Within DFT (r2SCAN), Mg6ZnGa2 [C2/m] is found to have an unscreened free-carrier plasma energy ħω_p of 6.94 eV, a smallest principal value of unscreened ħω_p of 6.45 eV, a lowest-energy plasmon of 12.22 eV, a localized surface plasmon resonance quality factor −ε1/ε2 at 633 nm of 1.6, a solar absorptance αs (opaque) of 15 % and a T_lum (film thickness 10 nm) of 15 %. Within DFT (r2SCAN), Mg7Zn [I4/mmm] is found to have an unscreened free-carrier plasma energy ħω_p of 7.85 eV, a smallest principal value of unscreened ħω_p of 7.77 eV, a lowest-energy plasmon of 11.08 eV, a localized surface plasmon resonance quality factor −ε1/ε2 at 633 nm of 3.4, a solar absorptance αs (opaque) of 10 % and a T_lum (film thickness 10 nm) of 23 %. Within DFT (r2SCAN), TaW3 [Immm] is found to have an unscreened free-carrier plasma energy ħω_p of 6.60 eV, a smallest principal value of unscreened ħω_p of 6.39 eV, a localized surface plasmon resonance quality factor −ε1/ε2 at 633 nm of 0.10, a solar absorptance αs (opaque) of 37 %, a T_lum (film thickness 10 nm) of 20 % and a spectral width of the hyperbolic regime of 0.00 eV. Within DFT (r2SCAN), Y2Fe3Co [R-3m] is found to have an unscreened free-carrier plasma energy ħω_p of 3.00 eV, a lowest-energy plasmon of 8.32 eV, a localized surface plasmon resonance quality factor −ε1/ε2 at 633 nm of 0.20, a solar absorptance αs (opaque) of 41 %, a T_lum (film thickness 10 nm) of 23 % and a spectral width of the hyperbolic regime of 0.00 eV. Within DFT (r2SCAN), Ca2NiGe3 [Fmmm] is found to have an unscreened free-carrier plasma energy ħω_p of 3.42 eV, a smallest principal value of unscreened ħω_p of 2.36 eV, a lowest-energy plasmon of 14.23 eV, a solar absorptance αs (opaque) of 55 %, a T_lum (film thickness 10 nm) of 33 % and a spectral width of the hyperbolic regime of 0.00 eV. Cu3CoS4 [I-42m] was studied in DFT (r2SCAN), where its unscreened free-carrier plasma energy ħω_p equals 4.13 eV, its smallest principal value of unscreened ħω_p equals 4.04 eV, its lowest-energy plasmon equals 3.34 eV, its width of the transparent window on the high-energy side of the plasmon equals 0.00 eV, its localized surface plasmon resonance quality factor −ε1/ε2 at 633 nm equals 0.39 and its solar absorptance αs (opaque) equals 45 %. IrPtZn4Ge2 [P-6m2] was studied in DFT (r2SCAN), where its unscreened free-carrier plasma energy ħω_p equals 4.58 eV, its smallest principal value of unscreened ħω_p equals 1.58 eV, its lowest-energy plasmon equals 16.94 eV, its solar absorptance αs (opaque) equals 47 %, its T_lum (film thickness 10 nm) equals 25 % and its spectral width of the hyperbolic regime equals 0.00 eV. Within DFT (r2SCAN), MgIr2Zn6 [R-3m] is found to have an unscreened free-carrier plasma energy ħω_p of 3.70 eV, a smallest principal value of unscreened ħω_p of 2.88 eV, a lowest-energy plasmon of 14.62 eV, a solar absorptance αs (opaque) of 48 %, a T_lum (film thickness 10 nm) of 35 % and a spectral width of the hyperbolic regime of 0.00 eV. CrFe [Cmme] was studied in DFT (r2SCAN), where its unscreened free-carrier plasma energy ħω_p equals 4.61 eV, its smallest principal value of unscreened ħω_p equals 1.80 eV, its lowest-energy plasmon equals 10.31 eV, its localized surface plasmon resonance quality factor −ε1/ε2 at 633 nm equals 0.01, its solar absorptance αs (opaque) equals 34 % and its T_lum (film thickness 10 nm) equals 13 %. CrSi2-type VGe2 was studied in DFT (r2SCAN), where its unscreened free-carrier plasma energy ħω_p equals 2.78 eV, its smallest principal value of unscreened ħω_p equals 2.65 eV, its lowest-energy plasmon equals 19.40 eV, its solar absorptance αs (opaque) equals 46 %, its T_lum (film thickness 10 nm) equals 19 % and its spectral width of the hyperbolic regime equals 0.00 eV. Within DFT (r2SCAN), CaZn3Al4 [P4/mmm] is found to have an unscreened free-carrier plasma energy ħω_p of 5.62 eV, a smallest principal value of unscreened ħω_p of 3.93 eV, a lowest-energy plasmon of 13.55 eV, a solar absorptance αs (opaque) of 37 %, a T_lum (film thickness 10 nm) of 12 % and a spectral width of the hyperbolic regime of 0.00 eV. Ti3Au2Al [P4/mmm] was studied in DFT (r2SCAN), where its unscreened free-carrier plasma energy ħω_p equals 4.61 eV, its smallest principal value of unscreened ħω_p equals 3.00 eV, its lowest-energy plasmon equals 12.85 eV, its solar absorptance αs (opaque) equals 42 %, its T_lum (film thickness 10 nm) equals 25 % and its spectral width of the hyperbolic regime equals 0.00 eV. NdFeSi [P4/nmm] was studied in DFT (r2SCAN), where its unscreened free-carrier plasma energy ħω_p equals 2.04 eV, its lowest-energy plasmon equals 15.28 eV, its solar absorptance αs (opaque) equals 49 %, its T_lum (film thickness 10 nm) equals 35 % and its average imaginary part of the interband relative permittivity (800–2500 nm) equals 32. Cu6As [R-3m] was studied in DFT (r2SCAN), where its unscreened free-carrier plasma energy ħω_p equals 6.37 eV, its smallest principal value of unscreened ħω_p equals 6.28 eV, its lowest-energy plasmon equals 14.73 eV, its localized surface plasmon resonance quality factor −ε1/ε2 at 633 nm equals 0.18, its solar absorptance αs (opaque) equals 35 % and its T_lum (film thickness 10 nm) equals 22 %. La2Ni6B [R-3m] was studied in DFT (r2SCAN), where its unscreened free-carrier plasma energy ħω_p equals 2.84 eV, its smallest principal value of unscreened ħω_p equals 2.77 eV, its lowest-energy plasmon equals 13.46 eV, its solar absorptance αs (opaque) equals 45 %, its T_lum (film thickness 10 nm) equals 19 % and its spectral width of the hyperbolic regime equals 0.00 eV. CaLa2YRh [P4/mmm] was studied in DFT (r2SCAN), where its unscreened free-carrier plasma energy ħω_p equals 2.96 eV, its lowest-energy plasmon equals 10.24 eV, its localized surface plasmon resonance quality factor −ε1/ε2 at 633 nm equals 0.26, its solar absorptance αs (opaque) equals 43 %, its T_lum (film thickness 10 nm) equals 34 % and its spectral width of the hyperbolic regime equals 0.00 eV. Ta2Nb2Mo3 [R-3m] was studied in DFT (r2SCAN), where its unscreened free-carrier plasma energy ħω_p equals 7.29 eV, its smallest principal value of unscreened ħω_p equals 7.14 eV, its lowest-energy plasmon equals 10.99 eV, its localized surface plasmon resonance quality factor −ε1/ε2 at 633 nm equals 0.16, its solar absorptance αs (opaque) equals 32 % and its T_lum (film thickness 10 nm) equals 16 %. Within DFT (r2SCAN), Ba3Pd3In8 [Immm] is found to have an unscreened free-carrier plasma energy ħω_p of 2.74 eV, a smallest principal value of unscreened ħω_p of 2.49 eV, a lowest-energy plasmon of 10.75 eV, a localized surface plasmon resonance quality factor −ε1/ε2 at 633 nm of 0.13, a solar absorptance αs (opaque) of 42 % and a T_lum (film thickness 10 nm) of 23 %. SrAg2GaSn [I4mm] was studied in DFT (r2SCAN), where its unscreened free-carrier plasma energy ħω_p equals 5.50 eV, its smallest principal value of unscreened ħω_p equals 4.88 eV, its lowest-energy plasmon equals 10.75 eV, its localized surface plasmon resonance quality factor −ε1/ε2 at 633 nm equals 0.21, its solar absorptance αs (opaque) equals 40 % and its T_lum (film thickness 10 nm) equals 40 %. Within r2SCAN+rVV10, Y6Ge2AsSe3 [C2/m] is found to have an unscreened free-carrier plasma energy ħω_p of 3.28 eV, a smallest principal value of unscreened ħω_p of 3.15 eV, a lowest-energy plasmon of 0.85 eV, a width of the transparent window on the high-energy side of the plasmon of 0.00 eV, a solar absorptance αs (opaque) of 63 % and a T_lum (film thickness 10 nm) of 45 %. MnNi2AgN [P4/mmm] was studied in DFT (r2SCAN), where its unscreened free-carrier plasma energy ħω_p equals 2.20 eV, its smallest principal value of unscreened ħω_p equals 2.05 eV, its solar absorptance αs (opaque) equals 49 %, its T_lum (film thickness 10 nm) equals 32 %, its spectral width of the hyperbolic regime equals 0.00 eV and its average imaginary part of the interband relative permittivity (800–2500 nm) equals 29. WPd5Au4 [P4/mmm] was studied in DFT (r2SCAN), where its unscreened free-carrier plasma energy ħω_p equals 5.65 eV, its smallest principal value of unscreened ħω_p equals 3.95 eV, its lowest-energy plasmon equals 23.15 eV, its localized surface plasmon resonance quality factor −ε1/ε2 at 633 nm equals 0.55, its solar absorptance αs (opaque) equals 32 % and its T_lum (film thickness 10 nm) equals 26 %. Ca5Ag4Sn [P4/mmm] was studied in DFT (r2SCAN), where its unscreened free-carrier plasma energy ħω_p equals 5.40 eV, its smallest principal value of unscreened ħω_p equals 3.67 eV, its lowest-energy plasmon equals 10.32 eV, its localized surface plasmon resonance quality factor −ε1/ε2 at 633 nm equals 1.2, its solar absorptance αs (opaque) equals 30 % and its T_lum (film thickness 10 nm) equals 50 %. Within DFT (r2SCAN), Ba2CaIn3Sn4 [P-4m2] is found to have an unscreened free-carrier plasma energy ħω_p of 3.69 eV, a smallest principal value of unscreened ħω_p of 3.43 eV, a lowest-energy plasmon of 10.75 eV, a localized surface plasmon resonance quality factor −ε1/ε2 at 633 nm of 0.15, a solar absorptance αs (opaque) of 42 % and a T_lum (film thickness 10 nm) of 26 %.